compound & system & method & remark & result \\
\hline
NiAs-type ScTe & dilute Zn solute & r2SCAN+rVV10 & it replaces Te & heat of solution at saturation 0.66 eV; change of volume -4.3 Å³ per solute atom \\
Ruddlesden-Popper IrSr₂O₄ & dilute Cu solute & r²SCAN & it replaces Ir & heat of solution at saturation 0.35 eV; change of volume -0.8 Å³ per solute atom; solute moment 0.7 μB \\